{"compound": "Pt_i in amorphous Al2O3", "system": "charge state -1, ground-state site in each structural model, averaged over models", "method": "r2SCAN", "remark": "this method missed its lab check; a learned potential made the glass", "distance from Pt to its nearest atom [Å]": 2.28}